DFT results

Compound; Case; Functional; Remark; Result
α-cristobalite SiO₂(101) surface with 4.9 NH₂/nm²; band of the symmetric C-H stretch of CH3 bonded to N (2 modes per cell) at the reacting site after the step N-H* + Hf(NEtMe)4 → N-Hf(NEtMe)3* + HNEtMe, slab model with a cell area of 1.6 nm²; rev-vdW-DF2; "one of several forms of this termination; the product may have lower forms"; average interatomic distance in the bonds that stretch 1.111 angstrom
Si(100)-(2×1), with one H on each dimer atom; "band of the Si-C stretch of CH2 bonded to C and Si (mixed with the skeletal bend at Si bonded to C, two Cl and Si; one mode per cell) at the reacting site after the step Si-H* + Si(nPr)Cl3 → Si-Si(nPr)Cl2* + HCl, 1.2 nm² cell"; PBEsol; the product may have lower forms; average interatomic distance in the bonds that stretch 1.867 angstrom
hydroxylated monoclinic HfO2(-111), with 2.3 terminal OH and 2.3 bridging OH per nm²; "band of the Hf-O stretch of OH bonded to two Hf (mixed with the skeletal bend at Hf bonded to three Cl and three O; one mode per cell) at the reacting site before the step O-H* + O-HfCl3* → (O)2HfCl2* + HCl (earlier: HfCl4 binds at O-H and loses Cl as HCl), 1.3 nm² cell"; PBEsol; -; average interatomic distance in the bonds that stretch 2.143 angstrom
β-Si₃N₄(0001) with 6.0 NH₂/nm² and 6.0 NH/nm²; band of the symmetric N-H stretch of weakly hydrogen-bonded NH2 bonded to Si (5 modes per cell) at the reacting site before the step N-H* + Hf(NMe2)4 → N-Hf(NMe2)3* + HNMe2, slab model with a cell area of 1.5 nm²; r²SCAN+rVV10; -; "average interatomic distance in the bonds that stretch 1.011 angstrom; bond-parallel Cartesian force constant k∥ between the two bonded atoms 41.8 eV/Å²; H-bond length d(H···N) 2.24 angstrom"
AlN(10-10), with one NH2 on each top Al and one H on each top N; band of the symmetric C-H stretch of CH3 bonded to C (3 modes per cell) at the reacting site after the step N-H* + Hf(NEtMe)4 → N-Hf(NEtMe)3* + HNEtMe, 0.9 nm² cell; rev-vdW-DF2; the product may have lower forms; average interatomic distance in the bonds that stretch 1.102 angstrom
α-Al₂O₃(0001) (hydroxylated, bridging OH: 15.3 nm⁻²); "band of the O-H stretch of OH bonded to two Al (the higher in wavenumber of 2 such; 7 modes per cell), slab model with a cell area of 1.4 nm²"; r²SCAN+rVV10; -; "average interatomic distance in the bonds that stretch 0.957 angstrom; bond-parallel Cartesian force constant k∥ between the two bonded atoms 51.1 eV/Å²"
clean Al(111); band of the antisymmetric Hf-Cl stretch of Cl bonded to Hf (2 modes per cell) at the reacting site after the step HfCl4 → HfCl3* + Cl*, slab model with a cell area of 1.1 nm²; rev-vdW-DF2; the product may have lower forms; average interatomic distance in the bonds that stretch 2.345 angstrom
Ge(110) slab with H atoms on the remaining surface sites; band of the Ge-H stretch of GeH bonded to four Ge (one mode per cell) at the reacting site after the step GeH3* → GeH* + H2(g) (at two bonded surface atoms (Ge-GeH3 and Ge-H)), slab model with a cell area of 1.4 nm²; rev-vdW-DF2; the product may have lower forms; average interatomic distance in the bonds that stretch 1.562 angstrom
hydroxyl-bearing (111) face of In₂O₃ (bixbyite structure) with 3.4 OH per nm² in bridging sites; "band of the O-H stretch of weakly hydrogen-bonded OH bonded to three In (the lower in wavenumber of 2 such; one mode per cell) at the reacting site after the step O-H* + HfCl4 → O-HfCl3* + HCl, slab model with a cell area of 1.8 nm²"; PBEsol; the product may have lower forms; average interatomic distance in the bonds that stretch 0.994 angstrom
4H-SiC(0001):H (1 H per top Si); band of the Si-H stretch of SiH bonded to three C (12 modes per cell), slab model with a cell area of 1.0 nm²; PBEsol; -; average interatomic distance in the bonds that stretch 1.505 angstrom
clean Ru(0001); "band of the C-C stretch of CH3 bonded to C (mixed with the rock of CH3 bonded to C; skeletal bend at S bonded to C and three Ru; one mode per cell) at the reacting site after the step EtSH → SEt* + H* (EtSH dissociates at a bond to H), slab model with a cell area of 1.0 nm²"; r²SCAN+rVV10; the product may have lower forms; "average interatomic distance in the bonds that stretch 1.512 angstrom; bond-parallel Cartesian force constant k∥ between the two bonded atoms 19.0 eV/Å²; weight of the assigned motion in the band 43 %"
otherwise H-covered Si0.25Ge0.75(001)-2×1; "band of the Si-Ge stretch of GeH3 bonded to Si (mixed with the motion of the slab's own bonds; 2 modes per cell) at the reacting site after the step Ge2H6(g) → GeH3* + GeH3* (at the two atoms of one dimer (bare Si and bare Si)), 2.5 nm² cell"; rev-vdW-DF2; the product may have lower forms; average interatomic distance in the bonds that stretch 2.388 angstrom